Calculated properties

- SiO$_2$ glass of ordinary density modelled by the bond-switching method, one N2 molecule, passing through a ring of 7 Si and 7 O at one periodic cell's bottleneck, centred 2.32 Å from the nearest atom of the undisturbed structure, closest contact 2.53 Å between N of the gas and O of the glass: r²SCAN on r²SCAN+rVV10 geometries (remark: the same calculation in r2SCAN+rVV10 missed its lab check on average over such films; the glass is a bond-switching model) permeation activation energy E$_P$ (maximum along the most favorable pathway through the glass, measured from the free gas) 1.27 eV, diffusion barrier (highest point on the lowest-barrier path through the glass, relative to the lowest-energy site) 1.35 eV